Calculated properties

- ZrRuFeGe (space group F-43m): RPA@r2SCAN heat of formation -0.4 eV per atom
- Cd2Zn4S5Se (space group P3m1): DFT (r2SCAN) heat of formation -0.9 eV per atom
- HfTiZr2Ni2Si6 (space group Cm): DFT (r2SCAN) (remark: doubtful: it includes the strain energy of another functional's geometry) heat of formation -0.4 eV per atom
- AuSn4P2 (space group #12): DFT (LDA) (remark: doubtful: it includes the strain energy of another functional's geometry) heat of formation -0.1 eV per atom
- Zn2AlNO2 (space group Cmc21): DFT (r2SCAN) heat of formation -1.7 eV per atom
- LiHfCoGe (space group #216): DFT (PBEsol) heat of formation -0.6 eV per atom
- BaPtPb (space group #198): LAK (remark: doubtful: it includes the strain energy of another functional's geometry) heat of formation -0.7 eV per atom
- NaLiWO4 (space group #82): hybrid DFT (HSE06) heat of formation -2.2 eV per atom
- C7H9NO2Se (space group P1): rVV10 heat of formation -0.1 eV per atom
- PPbF7 (space group #2): optB86b-vdW (remark: doubtful: it includes the strain energy of another functional's geometry) heat of formation -2.6 eV per atom
- Zr2NbCo2 (space group #71): hybrid DFT (HSE06) heat of formation 0.0 eV per atom
- Sc3IrRhSn (space group #139): optB88-vdW (remark: doubtful: it includes the strain energy of another functional's geometry) heat of formation -0.9 eV per atom